Task: estimate the GGA-PBEsol result for CaPd$_{12}$ [P6/mmm].
Answer: DOS within ~0.4 eV of E$_F$ 1.393 states/eV per atom

Task: estimate the GGA-PBEsol result for MgPd8 [I4/mmm].
Answer: V/N 14.7 Å³/atom

Task: estimate the r²SCAN result for the (0 0 1) surface plane of Rh$_4$Co [C2/m] (d$_{slab}$ = 5.6 Å).
Answer: magnetic moment per atom 1.23 μ_B/atom

Q: What does r²SCAN give for a neutral Cu vacancy (site 2 of 2) in MgCu6Al [P-6m2] (24-atom cell, from the pure elements)?
A: The defect formation energy is 0.81 eV.